Calculated properties

HSE predicts that defect complex V_O + 2 F near the heterointerface of an amorphous HfO2 film on amorphous InGa3Zn2O8 (6.3 Å into the amorphous InGa3Zn2O8 from interface 1) (remark: one site in one model; shallow levels aren't counted) has a charge state stable throughout the band gap of amorphous InGa3Zn2O8 of 0.00 e. HISS predicts that oxygen vacancy (V_O) close to the interface between amorphous Al2O3 and amorphous InGa3Zn2O8 (1.9 Å into the amorphous Al2O3 from interface 1, at a site bonded to 2 Al + 1 Ga) (remark: one site in one model; shallow levels aren't counted; a nearby site is lower; a lower state of another sort isn't counted; a lower structure may be missing) has a charge state stable throughout the band gap of amorphous InGa3Zn2O8 of 2 e.